At the DFT (LDA) level, polar orthorhombic (Pca21) Hf₀.₅Zr₀.₅O₂ with Lu on 6.25% of the cation sites and compensating vacancies on 1.56% of the O sites ((001) film, biaxial strain ε = 0%, one Hf₁₅Zr₁₅Lu₂O₆₃ quasirandom cell, lowest-lying unconstrained +P to −P path found, 32 f.u.) (remark: not checked against measurements; the path passes a structure below both polar states) shows an activation barrier for ferroelectric switching of 33.5 meV per formula unit. According to HSE06 on r2SCAN+rVV10 geometries, wurtzite GaN with Ca on 16.7% of the cation sites and Ti on 16.7% of the cation sites ((0001) film at +2% biaxial strain, one quasi-random Ga32Ca8Ti8N48 cell, uniform polarization reversal through the layered hexagonal structure) (remark: not checked against measurements) has an activation barrier for ferroelectric switching of 300.8 meV per formula unit. According to HSE06 on r2SCAN+rVV10 geometries, B4 GaN with 4.17% As occupancy of the anion site (Ga₄₈N₄₆As₂ cell relaxed to zero stress, P reversal in 48 f.u., lowest-energy path obtained with no constraints imposed) (remark: not checked against measurements) has an activation barrier for ferroelectric switching of 110.8 meV per formula unit. At the HSE06 on r2SCAN+rVV10 geometries level, Mg/W co-substituted Pca2₁ ZrO₂ (Mg on 6.25% of cation sites, W on 6.25% of cation sites) (0 GPa, one Zr₂₈Mg₂W₂O₆₄ quasirandom supercell, spatially uniform +P to −P switching, tetragonal pathway) (remark: not checked against measurements) shows an activation barrier for ferroelectric switching of 28.0 meV per formula unit.